r2SCAN+D3(BJ)-ATM predicts that a neutral sulfur vacancy defect (Vac_S) (site 2 of 6) in Cd7HgS6Te2 (space group P3m1) (48-atom cell, from the pure elements) has a defect formation energy of 3.1 eV. r2SCAN gives selenium at the antimony position (Se_Sb) in MgCuSb (magnesium copper antimonide) (space group Cmc2_1) (1 in 8) a substitution energy of 0.0 eV. LDA predicts that the (10-10) surface plane of Sc-Ni-Al compound Sc3NiAl5 (space group P-62m) (17.3 Å film) has a work function of 3.9 eV. r2SCAN-L gives the (11-20) surface of Ru2RhCoAl4 (space group R3m) (10.4 Å film) a density of states within about 0.2 eV of the Fermi level of 0.584 states/eV per atom. BEEF-vdW gives a neutral bismuth vacancy defect (Vac_Bi) in a sheet of ZnBi2F12 (zinc bismuth fluoride) (30-atom cell) (remark: doubtful) an ionization energy of 10.1 eV. r2SCAN+D4+SOC predicts that the (10-10) surface plane of CdO (cadmium oxide) (space group P6_3/mmc) (10.0 Å film) has an electron affinity of 4.7 eV. PET-MAD-S 1.6 (machine-learned potential) predicts that the (10-11) surface of Pt4Ag (space group R-3m) (4.8 Å film) has a surface energy of 1.8 J/m2. PET-OMAD-S (machine-learned potential) gives hafnium at the tantalum position (Hf_Ta) (site 3 of 3) in Ta3WO6 (tantalum tungsten oxide) (space group R3) (1 in 12) a substitution energy of -1.5 eV. HSE06 gives Ca2AsH(100) surface (space group P4/nmm) (8.7 Å film) a distance between the film's outermost nuclei of 7.573 Å and a shortest distance between two atoms of 2.212 Å. optB88-vdW predicts that ordered In0.5Ga0.5S (space group I4/mcm) has a volume of 24 Å³/atom. DD-r2SCANH gives antimony at the selenium position (Sb_Se) in Ag3TeSe3Br (space group R3m) (1 in 12) a calculated widest gap near the Fermi level of 1.405 eV, a calculated gap between filled and empty levels of 1.405 eV, a net spin moment of the cell of 1 μB and a largest spin moment on one atom of 0.490 μB. PBEsol predicts that a neutral copper vacancy defect (Vac_Cu) in Ru-Pt-Cu-Al compound RuPt2CuAl2 (space group P-4m2) (24-atom cell) has a density of states within about 0.4 eV of the Fermi level of 0.730 states/eV per atom. r2SCAN-L predicts that antimony at the cadmium position (Sb_Cd) in Mg2CdZn2O5 (magnesium cadmium zinc oxide) (space group I-4m2) (1 in 5) (remark: doubtful: it includes the strain energy of another functional's geometry) has a substitution energy of 1.9 eV. PBEsol+DMFT gives the Co-Cu-Ni compound Co3Cu3Ni2 (space group P2/m) a largest lasting moment of a d shell in the paramagnet of 1.230 μB, a largest instantaneous moment of a d shell of 1.706 μB and a mass enhancement of the quasiparticles of 3.069. r2SCAN+rVV10 gives the Ba-Pd-In compound BaPdIn (space group C2/m) an energy of formation of -0.7 eV/atom. HSE06 predicts that hcp Ti(10-11) surface (11.0 Å film) has a density of states within about 0.2 eV of the Fermi level of 0.784 states/eV per atom. r2SCAN+SOC predicts that Se substituting for S (site 1 of 6) in NbWMoS6 (space group P3m1) (1 in 24) has a density of states within about 0.4 eV of the Fermi level of 0.249 states/eV per atom. PET-OMat-S (machine-learned potential) predicts that Zn substituting for Al (next to 8 Al and 4 Nb) in Ti2NbAl5 (space group I4/mmm) (1 in 25) has a substitution energy of 0.0 eV. vdW-DF3-opt2 predicts that V3TeSe (space group Cmcm) (remark: doubtful: it includes the strain energy of another functional's geometry) has an energy of mixing from V3Te2 and V3Se2 in the I4/mmm structure of 1.041 meV/atom. r2SCAN predicts that the (101) surface of BaYCo4P4 (space group P4/mmm) (7.0 Å film) has a density of states within about 0.2 eV of the Fermi level of 0.530 states/eV per atom. r2SCAN+D3(BJ)-ATM gives indium at the gold position (In_Au) in Ca-Au-Zn compound CaAuZn3 (space group C2/c) (1 in 6) a density of states within about 0.4 eV of the Fermi level of 0.424 states/eV per atom. HSE06 predicts that the (100) surface of CaAlSi (space group I41md) (4.2 Å film) (remark: doubtful: it includes the strain energy of another functional's geometry) has a surface energy of 0.9 J/m2. LDA predicts that the (100) surface plane of Ca-Zn-Al compound CaZn3Al (space group I4mm) (6.2 Å film) (remark: doubtful: it includes the strain energy of another functional's geometry) has a surface energy of 1.1 J/m2. r2SCAN predicts that a neutral Ti vacancy (site 2 of 3) in Ti5Se8 (space group C2/m) (26-atom cell) has a density of states within about 0.4 eV of the Fermi level of 0.451 states/eV per atom.